First-principles data

crystal, space group, system, method, density of states within about 0.2 eV of the Fermi energy [states/eV per atom]
Ru₄GeSi, P6̄m2, at 6 GPa, GGA-PBE, 1.391